| Formula | Space group | System | Method | Isomer shift against Ru metal (Ru) [mm/s] | Quadrupole coupling (Ru) [mm/s] | Field gradient Vzz (Ru) [×10²¹ V/m²] | Field gradient's asymmetry (Ru) |
|---|---|---|---|---|---|---|---|
| Al10 Pr1 Ru2 | Cmcm, orthorhombic | 99Ru Mössbauer parameters | r2SCAN | -0.35 | 0.18 | 2.32 | 0.24 |
| Yb6RuO12 | R-3 | 99Ru Mössbauer spectrum | r2SCAN | 0.04 | 0.36 | 4.71 | 0.00 |
| Mn2RuAl | F-43m | 99Ru Mössbauer spectrum | r2SCAN | -0.22 | 0.10 | 1.29 | 0.00 |
| Mg1 Ru2 Si2 | I4/mmm, tetragonal | 99Ru Mössbauer parameters | r2SCAN | -0.32 | 0.68 | 8.72 | 0.00 |
| Ca1 La3 Ru1 | Pmmm, orthorhombic | 99Ru Mössbauer parameters | r2SCAN | 0.38 | -0.05 | -0.66 | 0.78 |
| Ca2 La1 Ru1 | Cmcm, orthorhombic | 99Ru Mössbauer parameters | r²SCAN+rVV10 | 0.00 | -0.69 | -8.87 | 0.73 |
| Co1 Ga1 Ru2 Sc4 | R-3m, rhombohedral | 99Ru Mössbauer parameters | r2SCAN | 0.05 | -0.08 | -0.99 | 0.36 |
| V4Mn5Ru | P4/mmm | 99Ru Mössbauer spectrum | r2SCAN | -0.10 | -0.50 | -6.45 | 0.00 |